{"compound": "α-cristobalite SiO2(101) with 4.9 single silanols per nm²", "system": "reaction O-H* + SiH(NMe2)3 → O-SiH(NMe2)2* + HNMe2 (first ligand exchange), 1.63 nm² cell", "method": "RPBE//r²SCAN+rVV10", "remark": "not checked against measurements", "adsorption energy prior to reaction, negative for binding [eV]": 0.28, "reaction energy with both reactants and products at infinite separation [eV]": -0.60, "best-site reaction energy including product desorption, from separated reactants to separated products (best of the sites found) [eV]": -0.63, "E(adsorbed products) − E(separated reactants), before desorption [eV]": -0.12, "E_des (product) [eV]": -0.48}